Simulation summary

## clean Mo(110), reaction GaMe3 → GaMe2* + Me* (GaMe3 = trimethylgallium) at a full inhibitor layer of butanethiol (bound by BuSH → C4H9S* + ½ H2; 5.9 per nm²), 1.54 nm² surface unit cell
r2SCAN+rVV10 results
remark: not checked against measurements; a higher saddle may lie on the way; the inhibitors move aside, over an unknown barrier; the top may be a constrained point on the way into the layer
TS energy relative to separated reactants: 1.90 eV

## amorphous SiO<sub>2</sub> surface bearing 1.4 free OH groups per square nanometer, etch step (*O)2SiF2 + HF(g) + HF(g) → (*O)SiF3 + *OH + HF(g) (HF breaking the Si-O back bond, with a second HF as the proton's relay; once the site has reacted with 1 HF), site: Si, initial bonds: F 1.58 Å, F 1.58 Å, O 1.59 Å, O 1.60 Å, bond broken: 1.60 Å, cell area: 1.45 nm²
HSE06-D3(BJ)//r2SCAN+rVV10 with a CCSD(T) cluster correction results
remark: r2SCAN+rVV10 missed its lab check on barriers; one patch of a glass that a learned potential made; one site of one small amorphous model; the surface is metastable, as it has a lower form
barrier height relative to the separated reactants: 0.09 eV
ΔE‡_rev (adsorbed products → TS): 0.87 eV

## bare Ru(0001), reaction [C4H10O3P]* + MoCl5 → Cl* + [C4H10O3P]MoCl4* at a full inhibitor layer of butylphosphonic acid (bound by BuPO3H2 → PC4H10O3* + ½ H2; 5.7 per nm²), less one molecule per cell,, 1.57 nm² cell
r2SCAN+rVV10 results
remark: not checked against measurements; includes a rearrangement of the surface; the reference layer relaxed to a lower form; the top may be a constrained point on the way into the layer
TS energy relative to separated reactants: -0.93 eV

## amorphous Al2O3 with 7.2 OH per nm², reaction [CHO2]* + MoO2Cl2 → Cl* + [CHO2]MoO2Cl* at a full inhibitor layer of HCOOH (bound by HCOOH + OH* → CHO2* + H2O; 4.5 per nm²), 1.11 nm² cell
rev-vdW-DF2//r2SCAN+rVV10 results
remark: not checked against measurements; an unconfirmed saddle; one patch of a glass that a learned potential made; the slab has a lower form
TS energy relative to separated reactants: 0.50 eV
E<sub>TS</sub> − E<sub>IS</sub>, with the adsorbed state as initial state (IS): 1.33 eV